- amorphous InGaZnO_x (In/Ga/Zn molar ratio 2/1/1), Ga atom (bonded to 4 O; 3.75 Å from the defect) at an O vacancy holding two H (charge 0; as two H on metals; the missing O was bonded to 3 In; nearest metals In at 1.9 Å, In at 2.1 Å, In at 2.3 Å, In at 3.1 Å and Ga at 3.4 Å): LAK on r2SCAN geometries (remark: such values missed their lab check; a learned potential made the glass) quadrupole coupling C_Q of ⁷¹Ga 11.4 MHz